DFT results

H_i near the a-Al2O3/a-InGa3Zn2O8 interface, 2.4 Å into the amorphous Al2O3 from interface 2, bonded to 1 O at charge +1, bonded to 2 Al at charge -1; DFT-HSE06 (remark: one site in one model; a metastable level; this method missed its lab check); E_t − E_v (0/-1), a-InGa3Zn2O8 2.32 eV; E_CBM(a-InGa3Zn2O8) − ε(0/-1) 0.54 eV; E_t − E_v (0/-1), a-Al2O3 1.98 eV; E_CBM(a-Al2O3) − ε(0/-1) 3.45 eV